Calculated properties

When the short-circuited Mo(110)/Pca2_1-Hf<sub>0.5</sub>Zr<sub>0.5</sub>O<sub>2</sub>(001)/Mo(110) heterostructure (8 cation planes thick, ordered alloy, bcc Mo strained to fit the film, abrupt single-domain model, polarization counted from cubic fluorite, with 1 O removed for each outermost cation at its top interface, polarized away from the top interface) is calculated with PBEsol on r²SCAN+rVV10 geometries (remark: not checked against measurements), the top-interface CBO shift from the stoichiometric-interface value is -0.22 eV.

We ran TASK on r²SCAN+rVV10 geometries on the short-circuited Ru(0001)/Pca2_1-Hf<sub>0.5</sub>Zr<sub>0.5</sub>O<sub>2</sub>(111)/Ru(0001) heterostructure (6 cation planes thick, ordered alloy, hcp Ru strained to fit the film, abrupt single-domain model, polarization counted from cubic fluorite, with 1/2 N added for each outermost cation at its top interface, polarized toward the top interface) (remark: not checked against measurements) and found that its top-interface CBO shift from the stoichiometric-interface value is 0.16 eV.

We ran RPBE on r²SCAN+rVV10 geometries on a wurtzite Al<sub>0.67</sub>Sc<sub>0.33</sub>N(0001) capacitor with short-circuited Pt(111) electrodes (8 cation planes thick, ordered alloy with zigzag chains of the rarer cation, fcc Pt strained to fit the film, abrupt single-domain model, with 1/3 N removed and 1/3 O added for each outermost cation at its top interface, polarized away from the top interface) (remark: not checked against measurements) and found that its top-interface CBO shift from the stoichiometric-interface value is 0.15 eV.

When a shorted capacitor of polar (Pca21) Hf0.5Zr0.5O2 (001) between W(110) electrodes (8 cation planes thick, ordered alloy, bcc W strained to fit the film, abrupt single-domain model, polarization counted from cubic fluorite, with 1/6 O added for each outermost cation at its top interface, polarized toward the top interface) is calculated with r²SCAN+rVV10 (remark: not checked against measurements), the top-interface CBO shift from the stoichiometric-interface value is -0.03 eV.